{"compound": "Cu3Au-type VPt3", "system": "(311) surface plane, 3.5 Å film", "method": "HSE06", "mean density of states in a window of roughly ±0.2 eV centred on E_F [states/eV per atom]": 0.377, "spin polarization around the Fermi energy [%]": 24.42, "largest on-site spin moment [μB]": 2.104}
{"compound": "CoPt2Ni3", "space_group": "P3m1", "system": "(11-20) surface, 5.3 Å film", "method": "PBEsol", "mean density of states in a window of roughly ±0.2 eV centred on E_F [states/eV per atom]": 1.557, "spin polarization around the Fermi energy [%]": -74.65, "largest on-site spin moment [μB]": 2.002}
{"compound": "tetragonal Ni3AgAl4", "space_group": "No. 123", "system": "(110) surface plane, 4.1 Å film", "method": "HSE06", "remark": "doubtful", "mean density of states in a window of roughly ±0.2 eV centred on E_F [states/eV per atom]": 0.332}
{"compound": "Sc5Fe", "space_group": "C2/m", "system": "(100) surface, 20.4 Å film", "method": "PBEsol", "mean density of states in a window of roughly ±0.2 eV centred on E_F [states/eV per atom]": 1.305}
{"compound": "orthorhombic Hf2AlSi2", "space_group": "No. 71", "system": "(100) surface plane, 5.7 Å film", "method": "PBEsol", "mean density of states in a window of roughly ±0.2 eV centred on E_F [states/eV per atom]": 0.882}
{"compound": "Ag2ZnF5", "space_group": "Cmcm", "system": "(010) surface, 10.8 Å film", "method": "r2SCAN+SOC", "mean density of states in a window of roughly ±0.2 eV centred on E_F [states/eV per atom]": 0.494}
{"compound": "In2AlSb3", "space_group": "Cm", "method": "r2SCAN", "mean density of states in a window of roughly ±0.2 eV centred on E_F [states/eV per atom]": 0.383}
{"compound": "tetragonal CoPd2Al3", "space_group": "No. 123", "method": "r2SCAN", "mean density of states in a window of roughly ±0.2 eV centred on E_F [states/eV per atom]": 0.361, "spin polarization around the Fermi energy [%]": -1.59, "largest on-site spin moment [μB]": 0.809}
{"compound": "trigonal RhPd", "space_group": "No. 156", "method": "rMGGAC", "mean density of states in a window of roughly ±0.2 eV centred on E_F [states/eV per atom]": 1.661, "Fermi velocity averaged over the Fermi surface [10⁵ m/s]": 2.749}
{"compound": "tetragonal Mg2ZrTi", "space_group": "No. 99", "system": "(110) surface plane, 6.3 Å film", "method": "r2SCAN", "mean density of states in a window of roughly ±0.2 eV centred on E_F [states/eV per atom]": 1.281}
{"compound": "La3Ni2Ge2", "space_group": "Immm", "method": "LDA", "mean density of states in a window of roughly ±0.2 eV centred on E_F [states/eV per atom]": 0.909}
{"compound": "tetragonal MnAg3Se4", "space_group": "No. 121", "system": "(100) surface plane, 5.8 Å film", "method": "AM05", "mean density of states in a window of roughly ±0.2 eV centred on E_F [states/eV per atom]": 0.353, "spin polarization around the Fermi energy [%]": 96.92, "largest on-site spin moment [μB]": 2.627}
{"compound": "orthorhombic LaPt2Ge", "space_group": "No. 62", "system": "(100) surface plane, 7.6 Å film", "method": "PBEsol", "mean density of states in a window of roughly ±0.2 eV centred on E_F [states/eV per atom]": 0.671}
{"compound": "Ta3WRu2", "system": "thin (101)-oriented layer, about 9 Å thick ({310} on the underlying cubic axes), with Co for the outermost Ru", "method": "HSE03", "mean density of states in a window of roughly ±0.2 eV centred on E_F [states/eV per atom]": 0.622, "spin polarization around the Fermi energy [%]": 7.53, "largest on-site spin moment [μB]": 1.604}
{"compound": "tetragonal MgHfZrZn", "space_group": "No. 99", "system": "(110) surface plane, 4.4 Å film", "method": "EV93", "mean density of states in a window of roughly ±0.2 eV centred on E_F [states/eV per atom]": 1.206}
{"compound": "tetragonal Sc3Pd2", "space_group": "No. 127", "method": "LDA", "mean density of states in a window of roughly ±0.2 eV centred on E_F [states/eV per atom]": 1.085}
{"compound": "orthorhombic Y2Au", "space_group": "No. 62", "system": "(010) surface plane, 14.7 Å film", "method": "PBEsol", "mean density of states in a window of roughly ±0.2 eV centred on E_F [states/eV per atom]": 1.055}
{"compound": "trigonal Mn2Ga2Sn", "space_group": "No. 164", "method": "LDA", "mean density of states in a window of roughly ±0.2 eV centred on E_F [states/eV per atom]": 0.600, "spin polarization around the Fermi energy [%]": 18.73, "largest on-site spin moment [μB]": 2.017}
{"compound": "Rh2Co", "space_group": "P-3m1", "system": "(10-10) surface, 6.8 Å film", "method": "PBEsol", "mean density of states in a window of roughly ±0.2 eV centred on E_F [states/eV per atom]": 1.642, "spin polarization around the Fermi energy [%]": -13.47, "largest on-site spin moment [μB]": 1.941}
{"compound": "CaScSe2", "system": "thin (100)-oriented layer, about 8 Å thick ({110} on the underlying cubic axes), with Ba for the outermost Ca", "method": "LDA", "mean density of states in a window of roughly ±0.2 eV centred on E_F [states/eV per atom]": 0.512}
{"compound": "Ta7Cr6", "system": "thin (10-11)-oriented layer, about 8 Å thick, with Co for the outermost Cr", "method": "PBEsol", "mean density of states in a window of roughly ±0.2 eV centred on E_F [states/eV per atom]": 1.294, "spin polarization around the Fermi energy [%]": -4.21, "largest on-site spin moment [μB]": 0.486}
{"compound": "hexagonal Ti3Ir2Ge3", "space_group": "No. 189", "method": "SOGGA", "mean density of states in a window of roughly ±0.2 eV centred on E_F [states/eV per atom]": 0.725}
{"compound": "rhombohedral SnTe2", "space_group": "No. 166", "system": "two-dimensional crystal, 1 layer", "method": "HSE06+D3(BJ)", "mean density of states in a window of roughly ±0.2 eV centred on E_F [states/eV per atom]": 0.269}
{"compound": "cubic CaMgAgGa", "space_group": "No. 216", "system": "(110) surface plane, 12.2 Å film", "method": "LDA", "mean density of states in a window of roughly ±0.2 eV centred on E_F [states/eV per atom]": 0.509}